Calculated properties

α-gallium germanium telluride by GGA-PBE -> magnetization M 0.00 μ_B/atom
MnHfB$_4$ (space group Pbam, no. 55), double counting: fixed, kelvin: 600 by PBEsol+DMFT at 600 K with a fixed double counting, paramagnetic -> band gap of the paramagnetic state from DMFT 0.0 eV, DMFT mass enhancement 1.42, DMFT electronic specific heat coefficient per formula unit 6.8 mJ/(mol K²), largest screened local moment along one axis from paramagnetic DMFT 0.49 Bohr magnetons, largest instantaneous local magnetic moment along one axis from DMFT 1.93 Bohr magnetons
CdBiO$_2$Cl (space group Cmcm, no. 63) by r²SCAN+rVV10 -> heat of formation -1.37 eV/atom
InKI$_2$ (space group R-3m, no. 166) by r²SCAN+rVV10 -> volume per atom 42.4 Å³/atom
CaICl (space group P3m1) by r²SCAN+rVV10 -> density 3.36 g/cc, decomposition energy ΔE$_d$ (compound minus competing phases) 34 meV per atom, E$_{coh}$ 3.95 eV/atom
Os$_4$K$_3$O$_{12}$ (space group P4/mmm, no. 123) by r²SCAN -> density 7.77 g/cc, E$_{coh}$ 4.98 eV/atom, density of states at the Fermi level 0.28 per eV per atom
InCd$_4$Sm (space group F-43m, no. 216) by r²SCAN -> heat of formation -0.14 eV/atom
Mn$_5$F$_{12}$ (space group R-3, no. 148) by r²SCAN+U -> density 3.76 g/cc, decomposition energy ΔE$_d$ (compound minus competing phases) 33 meV per atom
ThAgKS$_3$ (space group Cmcm, no. 63) by HSE -> calculated bandgap energy 3.39 eV
BeK$_4$Sb$_2$ (space group R-3m, no. 166) by HSE -> calculated smallest valence-to-conduction band separation at the same k-point 1.63 eV
ZnBa$_2$Cl$_6$ (space group P2$_1$/c, no. 14) by r²SCAN+rVV10 -> heat of formation -2.48 eV/atom
hexagonal Rb3Sb (space group P63/mmc) by r²SCAN+rVV10 -> volume per atom 47.9 Å³/atom
Fe$_2$Sr$_2$O$_5$ (space group C2/c, no. 15) by r²SCAN+rVV10 -> magnetization M 0.00 μ_B/atom
cobalt trifluoride (CoF$_3$) (space group Cmmm, no. 65), transition: Néel by r²SCAN+U fit to orders -> MFA antiferromagnetic transition temperature T_N by energy-mapping analysis 888 K, Curie-Weiss temperature from energy mapping -1000 K, spin-wave bandwidth from exchange constants fitted to magnetic orderings 114 meV, magnon speed from a fit to the energies of magnetic configurations 38.2 km/s
MgEuLa (space group Fmmm, no. 69) by GGA-PBE -> bulk modulus K 24 GPa
CsRuP$_2$O$_8$ (space group P-3, no. 147) by r²SCANh -> volume per atom 15.4 Å³/atom
Hg$_2$Li$_5$As$_3$Se$_{12}$ (space group I-4, no. 82) by GGA-PBEsol -> density 5.04 g/cc
PNH$_2$I$_2$ (space group Cm, no. 8) by rev-vdW-DF2 -> density 3.39 g/cc
SnCdLi$_5$Sb (space group R3m, no. 160) by HSE -> calculated smallest valence-to-conduction band separation at the same k-point 1.22 eV
VFe$_2$S$_4$ (space group Cc, no. 9) by a test of r²SCAN+rVV10's magnetic order (no splitting calculated) -> mean AM spin splitting at the HSE06 level 0.000 eV
GeMo2Si3N8 (space group P3m1), gap: HSE06, wavelength: 589, thickness: 500 by an independent-particle absorption spectrum (r²SCAN, shifted to HSE06's gap) -> calculated absorption onset relative to the band gap 0.67 eV, variation of the optical absorption onset with polarisation 0.71 eV, optical absorption coefficient α at 589 nm 0.00 per μm, theoretical maximum solar cell efficiency for a film 500 nm thick 9.7 %, real part of the complex refractive index at 589 nm 3.02, Δn(589 nm) 0.772
BaCdOTe (space group P63mc) by HSEsol -> calculated bandgap energy 2.50 eV
Ir$_2$Sm$_3$Si$_2$ (space group Cmcm, no. 63) by r²SCAN (remark: 4f moments left out) -> magnetization M 0.00 μ_B/atom
Sn$_2$MgCaSr$_2$ (space group Pmc2$_1$, no. 26) by HSE -> heat of formation -0.68 eV/atom